At the GGA-PBEsol level, TiMo3Co8 (space group P-4m2) shows a mass per unit volume of 9.604 g/cm3, a mean nearest-neighbour (NN) spacing of 2.427 Å, a unit-cell parameter a of 4.623 Å, a lattice constant c of 6.529 Å and an average Mo-site bond length (16 nearest neighbors) of 2.737 Å. According to GGA-PBEsol, cubic double perovskite barium magnesium tungstate (under biaxial strain of -1.6% in the (001) plane) has a mass per unit volume of 7.447 g/cm3, a mean nearest-neighbour (NN) spacing of 2.116 Å, a minimum first-shell distance around W of 1.921 Å, a longest W bond length in the first coordination shell of 1.941 Å and an ε⊥ (normal to the (001) plane) of 1.395 %. According to GGA-PBEsol, trigonal YAlN2 (space group P3m1) has a mass per unit volume of 4.241 g/cm3, a mean nearest-neighbour (NN) spacing of 1.977 Å, a unit-cell parameter a of 3.459 Å, a lattice constant c of 5.436 Å and an average Y-site bond length (4 nearest neighbors) of 2.186 Å. In the lab, FeBO3 (R-3c) shows a density of 4.28 g/cm³ (trigonal, 298 K, X-ray density) and a = 4.628, c = 14.488 Å (calcite type, 298 K, X-ray powder diffraction). According to GGA-PBE, calcite-type iron borate (space group R-3c) (remark: not the ground state) has a mass per unit volume of 4.075 g/cm3, a mean nearest-neighbour (NN) spacing of 1.521 Å, a unit-cell parameter a of 4.690 Å, a lattice constant c of 14.71 Å and an average Fe-site bond length (6 nearest neighbors) of 2.063 Å. When InSe (rhombohedral, R3m) is measured, the density is 5.59 g/cm³. According to GGA-PBEsol, InSe (space group Pnnm) has a mass per unit volume of 6.301 g/cm3, a mean nearest-neighbour (NN) spacing of 2.646 Å, a unit-cell parameter a of 4.472 Å, a unit cell dimension b of 11.06 Å, a lattice constant c of 4.132 Å and an average Se-site bond length (3 nearest neighbors) of 2.691 Å. At the GGA-PBE level, tetragonal Bi4Ge (space group I4/mmm) shows a mass per unit volume of 10.18 g/cm3, a mean nearest-neighbour (NN) spacing of 3.218 Å, a unit-cell parameter a of 3.779 Å, a lattice constant c of 20.75 Å and an average Ge-site bond length (8 nearest neighbors) of 3.158 Å. According to GGA-PBEsol, TaSbO5 (space group Amm2) has a mass per unit volume of 6.612 g/cm3 and a mean nearest-neighbour (NN) spacing of 1.927 Å. At the GGA-PBE level, PbMn3V4O12 (space group Im-3) shows a mass per unit volume of 6.075 g/cm3, a mean nearest-neighbour (NN) spacing of 2.011 Å, a unit-cell parameter a of 7.487 Å and an average Pb-site bond length (12 nearest neighbors) of 2.703 Å.